Simulation summary

formula; space group; method; result
orthorhombic cesium rubidium neptunium oxide (Cs2RbNpO5); Immm, #71; r2SCAN shifted to the HSE06 gap; "onset of direct absorption at 1 per μm 4.05 eV; theoretical onset above band gap 1.02 eV; onset of direct absorption at 10 per μm 4.08 eV; direct absorption at 589 nm 0.00 per μm; efficiency of an ideal solar cell 0.5 μm thick by direct absorption 0.6 %"
cubic silver rhodium sulfide (AgRh2S4); Fd-3m, #227; DFT (r2SCAN); formation energy -0.5 eV/atom
tetragonal Rb2(N3)I; P4/mbm, #127; r2SCAN+rVV10 shifted to the HSE06 gap; "refractive index at long wavelengths 1.77; electronic permittivity 3.13; refractive index at 589 nm 1.81; birefringence at long wavelengths 0.188; birefringence at 589 nm 0.209; Abbe number 29"
monoclinic tin vanadium iodide (Sn2VI6); C2/m, #12; r2SCAN+U+rVV10; "electrons per atom (filled shells, Sn 5s) 2.0; band centre from the valence band top (filled shells, Sn 5s) -5.90 eV; electrons per atom (filled shells, Sn 5p) 1.7; electrons per atom (filled shells, V 3d) 3.7; band centre from the valence band top (filled shells, V 3d) -1.51 eV; electrons per atom (filled shells, I 5p) 5.3"